Simulation summary

LAK on r²SCAN geometries gives the O atom (of those within 4 Å) whose 1s level changes most at an O vacancy holding two H (charge 0) in amorphous InGaZnO4 of low density (5.24 g/cm³) (remark: such values missed their lab check; a learned potential made the glass; some sites include a lasting rearrangement of the glass) a ¹⁷O NMR quadrupolar coupling magnitude abs(C_Q), averaged over 9 sites of 3.29 MHz, a minimum absolute nuclear quadrupole coupling constant C_Q of oxygen-17 among 9 sites of 1.10 MHz, a maximum absolute nuclear quadrupole coupling constant C_Q of oxygen-17 among 9 sites of 4.64 MHz and a 1σ scatter of absolute ¹⁷O C_Q values over 9 sites of 1.26 MHz.

HSE06 on r²SCAN geometries gives the O atom (of those within 4 Å) whose 1s level changes most at an O vacancy (charge 0) in In-Ga-Zn oxide (amorphous, 3:1:1 metal atomic ratio) (remark: such values missed their lab check; a learned potential made the glass; some sites may ionize in a larger cell; some sites aren't minima in HSE06; some sites include a lasting rearrangement of the glass) a ¹⁷O NQCC magnitude abs(C_Q), averaged over the 6 sites where it is bonded to 3 In of 5.25 MHz, a mean abs(C_Q) of ¹⁷O bonded to 3 In and 1 Ga (4 sites) of 2.58 MHz and a size of the quadrupole coupling C_Q of ¹⁷O, mean over the 3 sites where it's bonded to 1 In, 1 Ga and 2 Zn of 2.97 MHz.